DFT results

BEEF-vdW predicts that ScMgAl2 in P4/mmm has a net spin moment of 0.00 Bohr magnetons per atom.

r2SCAN+rVV10 gives Ti3NiZn2 in P4mm a calculated VBM–CBM gap of 0.00 eV.